Experimentally, ZnO (P63mc) has an ionisation energy of 8 eV (approximate). With PBE+D3, we obtain for the (110) facet of rock salt zinc oxide (6.1 Å thick layer) an ionization energy of 5.3 eV.
Calculations on Cd(Au) in rubidium auride (Pm3̄m) (on 1 of 16 sublattice sites) with RPBE+D3 (remark: doubtful: it includes the strain energy of another functional's geometry) yield a substitution energy of 0.1 eV.
Calculations on the (112̄0) facet of Be₂CdHgS₄ (P3m1) (5.6 Å thick layer) with PBE0@PBE yield a calculated electronic band gap of 3.8 eV.
With r²SCAN, we obtain for N(C) (site 2 of 3) in C₆Ge₅Si (P31m) (on 1 of 18 sublattice sites) a calculated maximum gap around the Fermi energy of 2.394 eV and a calculated E_LUMO − E_HOMO of 0.000 eV.
Calculations on N(O) (site 3 of 3) in tantalum pentoxide (Cmmm) (20% N doping, +0.8% biaxial strain in the (001) plane) with B3LYP+D3(BJ)-ATM (remark: doubtful) yield a net spin magnetisation per cell of 0.500 μB and a maximum site-projected spin moment of 0.314 μB.
With RPBE, we obtain for a film with its surfaces parallel to the (110) planes of cobalt aluminide (thickness ≈ 8 Å, Fe substituted for the outermost Al) a magnetic moment of 1.2 μB/atom.
With GGA-PBEsol, we obtain for the (001) facet of alpha-cristobalite germanium dioxide (P4₁2₁2) (12.6 Å thick layer) a CBM depth below vacuum of 5.9 eV.
Calculations on PtSSe₃Sn (P3m1) with vdW-DF-C09 (remark: doubtful: the average over energy may be far from the value at the Fermi level itself, and can even change the other way) yield a density of states within about 0.4 eV of the Fermi energy of 0.107 states/eV per atom.